Computed values

CHGNet 0.3.0 (machine-learned potential) run on CoEuO3 perovskite, (001) slab, 10.5 Å film finished: γ_surf = 0.55 J m-2
r²SCAN+SOC run on orthorhombic Pt5RhTa6 (Immm), (001) slab, 17.8 Å film (remark: doubtful: it includes the strain energy of another functional's geometry) finished: γ_surf = 2.77 J m-2
LDA run on tetragonal WNb2 (I4/mmm), (001) slab, 19.4 Å film (remark: doubtful: it includes the strain energy of another functional's geometry) finished: γ_surf = 2.93 J m-2
HISS run on Sc4GaGeC2 (P-6m2), (11-20) surface, 4.9 Å film (remark: doubtful: it includes the strain energy of another functional's geometry) finished: γ_surf = 1.63 J m-2
r2SCAN run on half-Heusler NiTiGe (F-43m), (110) slab, 11.9 Å film finished: γ_surf = 2.40 J m-2
rev-vdW-DF2 run on monoclinic Ge5S2Se2Te (Cm), (010) slab, 7.8 Å film finished: γ_surf = 0.41 J m-2
HSE06 run on rhombohedral ZrVCN (R-3m), (11-20) slab, 4.6 Å film (remark: doubtful: it includes the strain energy of another functional's geometry) finished: γ_surf = 2.67 J m-2
PET-OMat-S (machine-learned potential) run on tetragonal Co2CaSi2 (I4/mmm), (100) slab, 9.6 Å film finished: γ_surf = 1.72 J m-2
PBEsol run on vacancy-ordered double perovskite Rb2HfCl6 (Fm-3m), (111) surface, 11.7 Å film finished: γ_surf = 0.06 J m-2
HSE06 run on hexagonal MoSc6As2 (P-62m), (10-10) slab, 18.8 Å film (remark: doubtful: it includes the strain energy of another functional's geometry) finished: γ_surf = 1.02 J m-2
r2SCAN run on α-Po, (311) slab, 5.0 Å film finished: γ_surf = 0.30 J m-2
HSE06 run on tetragonal SnCu3 (I4/mmm), (100) slab, 9.6 Å film (remark: doubtful: it includes the strain energy of another functional's geometry) finished: γ_surf = 1.02 J m-2
PET-OMat-S (machine-learned potential) run on tetragonal W2V (I4/mmm), (001) slab, 18.5 Å film finished: γ_surf = 3.92 J m-2
optPBE-vdW run on tetragonal NbBa2O4 (I4/mmm), (001) slab, 19.8 Å film (remark: doubtful: it includes the strain energy of another functional's geometry) finished: γ_surf = 0.57 J m-2
rMS-RPBEl run on PtSbAs (P213), (001) surface, 15.6 Å film (remark: doubtful: it includes the strain energy of another functional's geometry) finished: γ_surf = 0.90 J m-2
HSEsol run on orthorhombic NbLaO4 (Cmc21), (010) slab, 14.6 Å film (remark: doubtful: it includes the strain energy of another functional's geometry) finished: γ_surf = 0.72 J m-2
PET-OMAD-S (machine-learned potential) run on trigonal Cu4Ca2SiGe (P-3m1), (10-10) slab, 10.6 Å film finished: γ_surf = 1.33 J m-2
r2SCAN run on tetragonal Cr2B (I4/mcm), (101) slab, 9.8 Å film finished: γ_surf = 3.68 J m-2
SOGGA run on orthorhombic InCuS2 (Pnma), (100) slab, 6.4 Å film (remark: doubtful: it includes the strain energy of another functional's geometry) finished: γ_surf = 0.44 J m-2
r2SCAN run on Fe8Al2Si (C2/m), (001) surface, 5.3 Å film (remark: doubtful: it includes the strain energy of another functional's geometry) finished: γ_surf = 2.18 J m-2
r²SCAN+D3(BJ)-ATM run on GaAl2As2Sb (Imm2), (010) surface, 12.4 Å film finished: γ_surf = 0.98 J m-2
r2SCAN run on cubic AlCoVTi (F-43m), (110) slab, 8.4 Å film (remark: doubtful) finished: γ_surf = 2.38 J m-2
r²SCAN+D3(BJ) run on monoclinic Al3Ga2As5 (Cm), (010) slab, 4.0 Å film finished: γ_surf = 0.77 J m-2
PBEsol run on tetragonal HgCu2SiS4 (I-42m), (100) slab, 10.8 Å film finished: γ_surf = 0.76 J m-2